Computed values

| Formula | Space group | Functional | Remark | Shear modulus (VRH average) [GPa] | E_VRH [GPa] | Elastic stiffness constant C11 [GPa] | Elastic stiffness constant C12 [GPa] | Elastic stiffness constant C13 [GPa] | Elastic stiffness constant C33 [GPa] |
|---|---|---|---|---|---|---|---|---|---|
| Ca6SnGeO2 | P4/mmm | DFT-PBEsol | doubtful | 47.87 | 114.0 | 129.1 | 21.72 | 33.21 | 119.1 |